Simulation summary

BaMg2P2(10-11) [P-3m1] with an Ag3AsSe3(11-20) [R3c] overlayer by r²SCAN+rVV10 with HSE06 band edges -> valence offset (film less substrate) 0.357 eV, conduction offset (film less substrate) -0.0529 eV
GdNbO4(010) [C2/c] with a CaMg2As2(0001) [P-3m1] overlayer by r²SCAN+rVV10 with HSE06 band edges (remark: 4f levels left out) -> valence offset (film less substrate) 4.60 eV, conduction offset (film less substrate) 1.25 eV
CuGaS2(101) [I-42d] with a ZnSnSb2(101) [I-42d] overlayer by r²SCAN+rVV10 with HSE06 band edges -> valence offset (film less substrate) 1.27 eV, conduction offset (film less substrate) -0.547 eV
Ar(111) [Fm-3m] with a GaN(0001)A [P6_3mc] overlayer, lattice match 2 by r²SCAN+rVV10 with HSE06 band edges -> valence offset (film less substrate) 3.99 eV, conduction offset (film less substrate) -3.22 eV
GeSb2Te4(0001) [R-3m] with a BaPdS2(110) [Cmcm] overlayer by r²SCAN+rVV10 with HSE06 band edges -> valence offset (film less substrate) -0.389 eV, conduction offset (film less substrate) 0.586 eV
Cu3VS4(110) [P-43m] with a Na2PtO2(001) [Immm] overlayer by r²SCAN+rVV10 with HSE06 band edges -> valence offset (film less substrate) 1.00 eV, conduction offset (film less substrate) 2.19 eV
Ca2Si(001) [Pnma] with a Dy2O2Te(102) [I4/mmm] overlayer by r²SCAN+rVV10 with HSE06 band edges (remark: 4f levels left out) -> valence offset (film less substrate) -1.59 eV, conduction offset (film less substrate) -0.595 eV
GaSe(0001) [P6_3/mmc] with a CaSnO3(0001) [R-3] overlayer by r²SCAN+rVV10 with HSE06 band edges -> valence offset (film less substrate) -1.12 eV, conduction offset (film less substrate) 1.89 eV
Cs2HgO2(110) [I4/mmm] with a CuAlS2(101) [I-42d] overlayer by r²SCAN+rVV10 with HSE06 band edges -> valence offset (film less substrate) 0.0621 eV, conduction offset (film less substrate) -0.210 eV
Fm-3m SrO(100) on C2/m AlNbO4(20-1), fit 2 by r²SCAN+rVV10 with HSE06 band edges -> valence offset (film less substrate) 0.723 eV, conduction offset (film less substrate) 0.382 eV
Si(110) [Fd-3m] with a GdNbO4(010) [C2/c] overlayer, lattice match 2 by r²SCAN+rVV10 with HSE06 band edges (remark: 4f levels left out) -> valence offset (film less substrate) -3.86 eV, conduction offset (film less substrate) 0.212 eV
R-3m TlErS2(0001) on Pm-3m BaSnO3(100) by r²SCAN+rVV10 with HSE06 band edges (remark: 4f levels left out) -> valence offset (film less substrate) 2.70 eV, conduction offset (film less substrate) 1.93 eV
TiS3(001) [P2_1/m] with a PbSe(110) [Fm-3m] overlayer by r²SCAN+rVV10 with HSE06 band edges -> valence offset (film less substrate) 0.718 eV, conduction offset (film less substrate) -0.0576 eV
BaTiO3(100) [P4mm] with a CaS(100) [Fm-3m] overlayer by r²SCAN+rVV10 with HSE06 band edges -> valence offset (film less substrate) 1.74 eV, conduction offset (film less substrate) 1.85 eV
GdNbO4(110) [C2/c] with a SrZn2P2(10-11) [P-3m1] overlayer by r²SCAN+rVV10 with HSE06 band edges (remark: 4f levels left out) -> valence offset (film less substrate) 3.63 eV, conduction offset (film less substrate) -0.116 eV
ZrO2(110) [Fm-3m] with a CuGaS2(110) [I-42d] overlayer by r²SCAN+rVV10 with HSE06 band edges -> valence offset (film less substrate) 2.79 eV, conduction offset (film less substrate) -0.0195 eV
BaO(100) [Fm-3m] with a TiO2(100) [P4_2/mnm] overlayer by r²SCAN+rVV10 with HSE06 band edges -> valence offset (film less substrate) -2.34 eV, conduction offset (film less substrate) -2.19 eV
ScAuSn(110) [F-43m] with a C(110) [Fd-3m] overlayer by r²SCAN+rVV10 with HSE06 band edges -> valence offset (film less substrate) -1.33 eV, conduction offset (film less substrate) 3.82 eV
BaO2H2(001) [P2_1/c] with a ZnO(10-10) [P6_3mc] overlayer by r²SCAN+rVV10 with HSE06 band edges -> valence offset (film less substrate) 0.628 eV, conduction offset (film less substrate) -3.33 eV
P-3m1 BaMg2As2(10-11) on R3c Ag3AsSe3(11-20) by r²SCAN+rVV10 with HSE06 band edges -> valence offset (film less substrate) 0.0603 eV, conduction offset (film less substrate) 0.287 eV
Ba2ZrS4(001) [I4/mmm] with a CaMoO4(001) [I4_1/a] overlayer by r²SCAN+rVV10 with HSE06 band edges -> valence offset (film less substrate) -3.02 eV, conduction offset (film less substrate) 0.439 eV
Si(100) [Fd-3m] with a TlI(010) [Cmcm] overlayer, lattice match 3 by r²SCAN+rVV10 with HSE06 band edges -> valence offset (film less substrate) -0.929 eV, conduction offset (film less substrate) 0.205 eV
GaAs(110) [F-43m] with an AlGa3N4(010) [Cm] [wurtzite (11-20)] overlayer by r²SCAN+rVV10 with HSE06 band edges -> valence offset (film less substrate) -1.65 eV, conduction offset (film less substrate) 0.772 eV
SrTiO3(100) [Pm-3m] with a Ba2MgWO6(100) [Fm-3m] overlayer by r²SCAN+rVV10 with HSE06 band edges -> valence offset (film less substrate) -0.495 eV, conduction offset (film less substrate) 0.458 eV
InGaP2(001) [P-4m2] [zincblende (100)] with a Cu2HgGeS4(001) [I-42m] overlayer by r²SCAN+rVV10 with HSE06 band edges -> valence offset (film less substrate) -0.859 eV, conduction offset (film less substrate) -1.56 eV
P4/nmm ThOSe(001) on Pm-3m SrTiO3(100) by r²SCAN+rVV10 with HSE06 band edges -> valence offset (film less substrate) 0.214 eV, conduction offset (film less substrate) -1.81 eV
AgScO2(01-12) [R-3m] with a Cu2MgSiS4(110) [Pmn2_1] overlayer by r²SCAN+rVV10 with HSE06 band edges -> valence offset (film less substrate) 1.35 eV, conduction offset (film less substrate) 0.940 eV
GaAs(111)B [F-43m] with a KYS2(0001) [R-3m] overlayer, lattice match 2 by r²SCAN+rVV10 with HSE06 band edges -> valence offset (film less substrate) -1.39 eV, conduction offset (film less substrate) 0.558 eV
RbF(100) [Fm-3m] with an AlInN2(110) [Pmc2_1] [wurtzite (10-10)] overlayer, lattice match 2 by r²SCAN+rVV10 with HSE06 band edges -> valence offset (film less substrate) 3.76 eV, conduction offset (film less substrate) -1.47 eV
AgGaSe2(110) [I-42d] with an As2S3(010) [P2_1/c] overlayer by r²SCAN+rVV10 with HSE06 band edges -> valence offset (film less substrate) -0.670 eV, conduction offset (film less substrate) 0.646 eV
F-43m ZnTe(110) on I-42d CuAlSe2(101) by r²SCAN+rVV10 with HSE06 band edges -> valence offset (film less substrate) 0.330 eV, conduction offset (film less substrate) 0.0538 eV
P63/mmc MoS2(0001) on Fddd RuGa2(001) by r²SCAN+rVV10 with HSE06 band edges -> valence offset (film less substrate) -0.896 eV, conduction offset (film less substrate) -0.0392 eV